Simulation summary

clinopyroxene NaGe2VO6, for T = 300 K | r2SCAN+U | frequency ω at which the normalized cumulative κL reaches 50% 72 cm-1 | frequency ω at which the normalized cumulative κL reaches 90% 209 cm-1